Q: What does PET-OMAD-S (machine-learned potential) give for CoRu3Al4 (space group Im-3m)?
A: The shear sound speed (polycrystalline) is 3.767 km/s and the θ_D from elastic constants is 534.5 K.

Task: estimate the GGA-PBEsol result for cubic Laves phase CaPt2.
Answer: electronic density of states near the Fermi level (within about 0.2 eV) 0.707 states/eV per atom, Drude ħω_p (rms average over x, y and z) 4.834 eV and direction-averaged ρλ 10.79 10⁻¹⁶ Ω m²

Q: What does GGA-PBEsol give for body-centered cubic zirconium?
A: The electronic density of states near the Fermi level (within about 0.2 eV) is 1.674 states/eV per atom, the average Fermi velocity is 4.289 10⁵ m/s and the total energy relative to the hexagonal close-packed (A3) phase is 65.27 meV/atom.

Task: estimate the LDA result for zinc-blende boron arsenide (-1.5% biaxial strain in the (001) plane).
Answer: hole effective mass m_h* harmonically averaged over directions 0.238 m_0, strain energy 6.240 meV/atom and average in-plane normal stress (+ tensile, − compressive) -5.160 GPa

Task: estimate the r²SCAN result for WMoCSi (space group P3m1).
Answer: electronic density of states near the Fermi level (within about 0.2 eV) 0.315 states/eV per atom, average Fermi velocity 4.576 10⁵ m/s, Drude ħω_p (rms average over x, y and z) 3.931 eV, ω_p (basal plane) 3.388 eV, c-axis Drude plasma frequency 4.839 eV and direction-averaged ρλ 16.20 10⁻¹⁶ Ω m²

Task: estimate the PET-OMat-S (machine-learned potential) result for the Ta-Ti-Co compound TaTiCo6 (space group P-6m2).
Answer: bulk modulus 207 GPa

Task: estimate the r²SCAN result for SrAlSi (strontium aluminum silicide) (space group P-6m2).
Answer: ρλ figure of merit for basal-plane transport 17.14 10⁻¹⁶ Ω m² and ρ_0 × λ (∥ c) 28.54 10⁻¹⁶ Ω m²

When AlP (zincblende, F-43m) is measured, the band gap is 2.45 eV (298 K, indirect).
Q: What does HSE06@PBE give for wurtzite AlP (space group P63mc)?
A: The calculated E_g is 2.67 eV.